Formula & System & Theory & Remark & log₁₀ of the Arrhenius prefactor for the surface reaction starting from the adsorbed state, in s⁻¹, at 250 °C & log10 of the surface reaction rate constant relative to the adsorbed state, k in s⁻¹, T = 250 °C \\
\hline
bare Mo(110) & reaction [C5H7O2]* + Ru(EtCp)2 → EtCp* + [C5H7O2]Ru(EtCp)* (Ru(EtCp)2 = bis(ethylcyclopentadienyl)ruthenium) at a full inhibitor layer of acetylacetone (enol) (bound by Hacac → C5H7O2* + ½ H2; 3.3 per nm²), less one molecule per cell,, 1.54 nm² cell, gas at 10 Pa & transition-state theory on r2SCAN+rVV10 & not checked against measurements; from a constrained structure, not a true saddle; the reference layer relaxed to a lower form; with estimated vibrations & 12.9 & -33.4 \\